Simulation summary

When VMn2Al (Fm-3m) is measured, the saturation moment per atom is 0.455 μB (L2_1). Within DFT-r2SCAN, L21 VMn₂Al (remark: doubtful) is found to have a total magnetic moment per atom of 0.50 μB/atom.